GGA-PBE predicts that Cs₂Pt₃S₂Se₂ (space group Fmm2) (+2% biaxial strain in the (001) plane) has a calculated smallest direct gap of 1.504 eV.
GGA-PBE predicts that SnSiO₄ (space group C2) has a calculated electronic band gap of 2.8 eV.
r2SCAN+D3(BJ) gives Se₃Cl₂ (space group P2₁/c) (remark: doubtful) a hole effective mass mh* harmonically averaged over directions of 1.243 m_0.
WC gives B2 RuNb a near-Fermi-level density of states (DOS, window half-width ≈ 0.2 eV) of 1.594 states/eV per atom and an average vF of 3.080 10⁵ m/s.